First-principles data

| compound | system | theory | remark | result |
|---|---|---|---|---|
| bilayer of SnSSe (S-Sn-Se from the bottom) on SnSSe (Se-Sn-S from the bottom) in AcB CaB stacking | stacking notation starts at the bottom, capitals mark anions | DFT (LDA) | not checked against measurements | computed E_gap 0.71 eV |
| reaction Ti(N(CH3)2)4(g) + 7 AlH3(N(CH3)3)(g) → Al3Ti(s) + 4 AlH2(N(CH3)2)(g) + 7 N(CH3)3(g) + 13/2 H2(g) | - | rev-vdW-DF2 | this method missed its lab check, putting depositions too far uphill | reaction energy (electronic) 2.21 eV; thermodynamic driving force as ΔG of reaction at 200 °C, each gas at 1 bar -4.01 eV; thermodynamic driving force as ΔG of reaction at 300 °C, each gas at 1 bar -5.20 eV; thermodynamic driving force as ΔG of reaction at 400 °C, each gas at 1 bar -6.39 eV |
| reaction SiH3N(CH3)2* → N(CH3)2* + SiH3* on Si-terminated IrSi(011) (axes b < a < c) precovered with 3.8 N(CH3)2 per nm² | cell cross-section 1.57 nm^2 | optB88-vdW//rev-vdW-DF2 | the same calculation in rev-vdW-DF2 missed its lab check on clean surfaces' barriers; the layer rearranges into a higher form than its reference, and a lower one may exist; only an estimate, as no saddle converged; the clean surface's value is doubtful | ETS(covered) − ETS(clean), both relative to the gas phase 0.95 eV |
| Ga1 Sb1 | substitutional vanadium impurity at the Ga site, charge-state-specific ground-state geometry | hybrid DFT (HSE06) | not checked against measurements | V_rel (q = 0) 3.2 Å³; slope of the defect formation energy versus biaxial strain in the (001) plane (tensile positive) for charge state 0 -13 meV/%; formation energy change per unit tensile strain under [110] uniaxial stress, defect charge 0 -6 meV/% |